Computed values

[HSE06+SOC] La₂O₄ (space group #12), electron carriers: Seebeck coefficient at 900 K (doping 1e+18 per cm³) = -684 μV/K, Seebeck coefficient at 900 K (doping 1e+19 per cm³) = -486 μV/K, Seebeck coefficient at 900 K (doping 1e+20 per cm³) = -293 μV/K, Seebeck coefficient at 900 K (doping 1e+21 per cm³) = -127 μV/K
[HSE06+SOC] AgLaSSrTe₂ (space group #63), holes: Seebeck coefficient at 900 K (doping 1e+18 per cm³) = 613 μV/K, Seebeck coefficient at 900 K (doping 1e+19 per cm³) = 416 μV/K, Seebeck coefficient at 900 K (doping 1e+20 per cm³) = 231 μV/K, Seebeck coefficient at 900 K (doping 1e+21 per cm³) = 92 μV/K
[r²SCAN+SOC] Ge₃Sr₅ (space group #140), holes (remark: The undoped crystal's own electrons and holes change the coefficient by 10 μV/K or more up to 10²¹ per cm³ at 300 K, up to 10²¹ at 600 K and up to 10²¹ at 900 K, and the second set's often at heavier doping and lower temperature too. Those values, of which some even have their sign reversed, hang on the overlap, and on giving electrons and holes the same relaxation time. r2SCAN can close a real gap. HSE06 gives these bands no gap): Seebeck coefficient at 900 K (doping 1e+18 per cm³) = -10 μV/K, Seebeck coefficient at 900 K (doping 1e+19 per cm³) = -9 μV/K, Seebeck coefficient at 900 K (doping 1e+20 per cm³) = -6 μV/K, Seebeck coefficient at 900 K (doping 1e+21 per cm³) = 14 μV/K
[HSE06+SOC] O₈Pt₃Zn₂ (space group #12), holes: Seebeck coefficient at 900 K (doping 1e+18 per cm³) = 788 μV/K, Seebeck coefficient at 900 K (doping 1e+19 per cm³) = 590 μV/K, Seebeck coefficient at 900 K (doping 1e+20 per cm³) = 393 μV/K, Seebeck coefficient at 900 K (doping 1e+21 per cm³) = 205 μV/K
[r²SCAN+SOC] RbZn4(BO3)3 (space group P2/c), holes: Seebeck coefficient at 900 K (doping 1e+18 per cm³) = 792 μV/K, Seebeck coefficient at 900 K (doping 1e+19 per cm³) = 594 μV/K, Seebeck coefficient at 900 K (doping 1e+20 per cm³) = 395 μV/K, Seebeck coefficient at 900 K (doping 1e+21 per cm³) = 190 μV/K
[HSE06+SOC] Y2CrO6 (space group C2/c), holes: Seebeck coefficient at 900 K (doping 1e+18 per cm³) = 850 μV/K, Seebeck coefficient at 900 K (doping 1e+19 per cm³) = 652 μV/K, Seebeck coefficient at 900 K (doping 1e+20 per cm³) = 454 μV/K, Seebeck coefficient at 900 K (doping 1e+21 per cm³) = 254 μV/K
[r²SCAN+SOC] IrNbSi (space group #62), holes (remark: The undoped crystal's own electrons and holes change the coefficient by 10 μV/K or more up to 10²¹ per cm³ at 300 K, up to 10²¹ at 600 K and up to 10²¹ at 900 K, and the second set's often at heavier doping and lower temperature too. Those values, of which some even have their sign reversed, hang on the overlap, and on giving electrons and holes the same relaxation time. HSE06 gives these bands no gap): Seebeck coefficient at 900 K (doping 1e+18 per cm³) = -4 μV/K, Seebeck coefficient at 900 K (doping 1e+19 per cm³) = -4 μV/K, Seebeck coefficient at 900 K (doping 1e+20 per cm³) = -3 μV/K, Seebeck coefficient at 900 K (doping 1e+21 per cm³) = 4 μV/K
[r²SCAN+SOC] Ag₃AsO₄ (space group #15), holes (remark: The undoped crystal's own electrons and holes change the coefficient by 10 μV/K or more up to 10¹⁹ per cm³ at 600 K and up to 10²⁰ at 900 K, and the second set's often at heavier doping and lower temperature too. Those values, of which some even have their sign reversed, hang on the gap, and on giving electrons and holes the same relaxation time. r2SCAN usually makes a gap too narrow. HSE06 gives these bands a gap of 1.28 eV): Seebeck coefficient at 900 K (doping 1e+18 per cm³) = -197 μV/K, Seebeck coefficient at 900 K (doping 1e+19 per cm³) = -172 μV/K, Seebeck coefficient at 900 K (doping 1e+20 per cm³) = 170 μV/K, Seebeck coefficient at 900 K (doping 1e+21 per cm³) = 171 μV/K
[r²SCAN+SOC] BGe₃H₄NO₈ (space group #2), holes (remark: The holes are so heavy that they may hop rather than move in bands, which the calculation assumes): Seebeck coefficient at 900 K (doping 1e+18 per cm³) = 794 μV/K, Seebeck coefficient at 900 K (doping 1e+19 per cm³) = 596 μV/K, Seebeck coefficient at 900 K (doping 1e+20 per cm³) = 397 μV/K, Seebeck coefficient at 900 K (doping 1e+21 per cm³) = 194 μV/K
[HSE06+SOC] Na(C₂H₅O₂N)(NO₃) (space group #9), holes: Seebeck coefficient at 900 K (doping 1e+18 per cm³) = 762 μV/K, Seebeck coefficient at 900 K (doping 1e+19 per cm³) = 564 μV/K, Seebeck coefficient at 900 K (doping 1e+20 per cm³) = 365 μV/K, Seebeck coefficient at 900 K (doping 1e+21 per cm³) = 165 μV/K
[r²SCAN+SOC] PtSe (space group P42/mmc), electrons (remark: The undoped crystal's own electrons and holes change the coefficient by 10 μV/K or more up to 10¹⁸ per cm³ at 300 K, up to 10¹⁹ at 600 K and up to 10²⁰ at 900 K, and the second set's often at heavier doping and lower temperature too. Those values, of which some even have their sign reversed, hang on the gap, and on giving electrons and holes the same relaxation time. r2SCAN usually makes a gap too narrow. HSE06 gives these bands a gap of 1.07 eV): Seebeck coefficient at 900 K (doping 1e+18 per cm³) = 24 μV/K, Seebeck coefficient at 900 K (doping 1e+19 per cm³) = -7 μV/K, Seebeck coefficient at 900 K (doping 1e+20 per cm³) = -155 μV/K, Seebeck coefficient at 900 K (doping 1e+21 per cm³) = -97 μV/K
[HSE06+SOC] C₁₄H₂₆CdN₂O₁₂ (space group #2), electron carriers (remark: The electrons are so heavy that they may hop rather than move in bands, which the calculation assumes): Seebeck coefficient at 900 K (doping 1e+18 per cm³) = -726 μV/K, Seebeck coefficient at 900 K (doping 1e+19 per cm³) = -527 μV/K, Seebeck coefficient at 900 K (doping 1e+20 per cm³) = -327 μV/K, Seebeck coefficient at 900 K (doping 1e+21 per cm³) = -110 μV/K
[HSE06+SOC] SSe (space group #5), holes: Seebeck coefficient at 900 K (doping 1e+18 per cm³) = 761 μV/K, Seebeck coefficient at 900 K (doping 1e+19 per cm³) = 563 μV/K, Seebeck coefficient at 900 K (doping 1e+20 per cm³) = 366 μV/K, Seebeck coefficient at 900 K (doping 1e+21 per cm³) = 185 μV/K
[r²SCAN+SOC] trirutile F₆Li₂Ti, holes: Seebeck coefficient at 900 K (doping 1e+18 per cm³) = 814 μV/K, Seebeck coefficient at 900 K (doping 1e+19 per cm³) = 616 μV/K, Seebeck coefficient at 900 K (doping 1e+20 per cm³) = 418 μV/K, Seebeck coefficient at 900 K (doping 1e+21 per cm³) = 227 μV/K
[r²SCAN+SOC] Ag₂HgSiTe₄ (space group #121), holes (remark: The undoped crystal's own electrons and holes change the coefficient by 10 μV/K or more up to 10¹⁸ per cm³ at 300 K, up to 10¹⁹ at 600 K and up to 10²⁰ at 900 K, and the second set's often at heavier doping and lower temperature too. Those values, of which some even have their sign reversed, hang on the gap, and on giving electrons and holes the same relaxation time. r2SCAN usually makes a gap too narrow. HSE06 gives these bands a gap of 0.48 eV): Seebeck coefficient at 900 K (doping 1e+18 per cm³) = -113 μV/K, Seebeck coefficient at 900 K (doping 1e+19 per cm³) = -38 μV/K, Seebeck coefficient at 900 K (doping 1e+20 per cm³) = 219 μV/K, Seebeck coefficient at 900 K (doping 1e+21 per cm³) = 118 μV/K
[r²SCAN+SOC] BaPbZn (space group #194), electron carriers (remark: The undoped crystal's own electrons and holes change the coefficient by 10 μV/K or more up to 10²¹ per cm³ at 300 K, up to 10²¹ at 600 K and up to 10²¹ at 900 K, and the second set's often at heavier doping and lower temperature too. Those values hang on the overlap, and on giving electrons and holes the same relaxation time. r2SCAN can close a real gap. HSE06 gives these bands no gap): Seebeck coefficient at 900 K (doping 1e+18 per cm³) = -53 μV/K, Seebeck coefficient at 900 K (doping 1e+19 per cm³) = -54 μV/K, Seebeck coefficient at 900 K (doping 1e+20 per cm³) = -61 μV/K, Seebeck coefficient at 900 K (doping 1e+21 per cm³) = -87 μV/K
[HSE06+SOC] Sr4ZrTi3O12 (space group Pmmm), electrons: Seebeck coefficient at 900 K (doping 1e+18 per cm³) = -740 μV/K, Seebeck coefficient at 900 K (doping 1e+19 per cm³) = -542 μV/K, Seebeck coefficient at 900 K (doping 1e+20 per cm³) = -345 μV/K, Seebeck coefficient at 900 K (doping 1e+21 per cm³) = -159 μV/K
[r²SCAN+SOC] BeCu₂SiTe₄ (space group #121), holes (remark: The undoped crystal's own electrons and holes change the coefficient by 10 μV/K or more up to 10¹⁸ per cm³ at 300 K, up to 10¹⁹ at 600 K and up to 10²⁰ at 900 K, and the second set's often at heavier doping and lower temperature too. Those values, of which some even have their sign reversed, hang on the gap, and on giving electrons and holes the same relaxation time. r2SCAN usually makes a gap too narrow. HSE06 gives these bands a gap of 0.64 eV): Seebeck coefficient at 900 K (doping 1e+18 per cm³) = -14 μV/K, Seebeck coefficient at 900 K (doping 1e+19 per cm³) = 58 μV/K, Seebeck coefficient at 900 K (doping 1e+20 per cm³) = 204 μV/K, Seebeck coefficient at 900 K (doping 1e+21 per cm³) = 102 μV/K
[r²SCAN+SOC] As₃Ga₄Sb (space group #215), electron carriers (remark: The undoped crystal's own electrons and holes change the coefficient by 10 μV/K or more up to 10¹⁸ per cm³ at 900 K, and the second set's often at heavier doping and lower temperature too. Those values hang on the gap, and on giving electrons and holes the same relaxation time. r2SCAN usually makes a gap too narrow. HSE06 gives these bands a gap of 0.69 eV): Seebeck coefficient at 900 K (doping 1e+18 per cm³) = -188 μV/K, Seebeck coefficient at 900 K (doping 1e+19 per cm³) = -175 μV/K, Seebeck coefficient at 900 K (doping 1e+20 per cm³) = -140 μV/K
[r²SCAN+SOC] Ge₃Nd₂Zn₆ (space group #189), holes (remark: The undoped crystal's own electrons and holes change the coefficient by 10 μV/K or more up to 10²⁰ per cm³ at 300 K, up to 10²¹ at 600 K and up to 10²¹ at 900 K, and the second set's often at heavier doping and lower temperature too. Those values, of which some even have their sign reversed, hang on the overlap, and on giving electrons and holes the same relaxation time. r2SCAN can close a real gap): Seebeck coefficient at 900 K (doping 1e+18 per cm³) = -9 μV/K, Seebeck coefficient at 900 K (doping 1e+19 per cm³) = -8 μV/K, Seebeck coefficient at 900 K (doping 1e+20 per cm³) = -4 μV/K, Seebeck coefficient at 900 K (doping 1e+21 per cm³) = 37 μV/K
[r²SCAN+SOC] Ba5Bi2O2 (space group C2/m), electrons (remark: The undoped crystal's own electrons and holes change the coefficient by 10 μV/K or more up to 10¹⁸ per cm³ at 900 K, and the second set's often at heavier doping and lower temperature too. Those values hang on the gap, and on giving electrons and holes the same relaxation time. r2SCAN usually makes a gap too narrow. HSE06 gives these bands a gap of 1.11 eV): Seebeck coefficient at 900 K (doping 1e+18 per cm³) = -453 μV/K, Seebeck coefficient at 900 K (doping 1e+19 per cm³) = -490 μV/K, Seebeck coefficient at 900 K (doping 1e+20 per cm³) = -302 μV/K, Seebeck coefficient at 900 K (doping 1e+21 per cm³) = -134 μV/K
[r²SCAN+SOC] CaLu₂O₄ (space group #227), holes (remark: The holes are so heavy that they may hop rather than move in bands, which the calculation assumes): Seebeck coefficient at 900 K (doping 1e+18 per cm³) = 871 μV/K, Seebeck coefficient at 900 K (doping 1e+19 per cm³) = 672 μV/K, Seebeck coefficient at 900 K (doping 1e+20 per cm³) = 474 μV/K, Seebeck coefficient at 900 K (doping 1e+21 per cm³) = 278 μV/K
[HSE06+SOC] BiNbO₄ (space group #36), electron carriers: Seebeck coefficient at 900 K (doping 1e+18 per cm³) = -645 μV/K, Seebeck coefficient at 900 K (doping 1e+19 per cm³) = -447 μV/K, Seebeck coefficient at 900 K (doping 1e+20 per cm³) = -256 μV/K, Seebeck coefficient at 900 K (doping 1e+21 per cm³) = -113 μV/K
[r²SCAN+SOC] Li3P7 (space group P212121), holes: Seebeck coefficient at 900 K (doping 1e+18 per cm³) = 703 μV/K, Seebeck coefficient at 900 K (doping 1e+19 per cm³) = 505 μV/K, Seebeck coefficient at 900 K (doping 1e+20 per cm³) = 307 μV/K, Seebeck coefficient at 900 K (doping 1e+21 per cm³) = 118 μV/K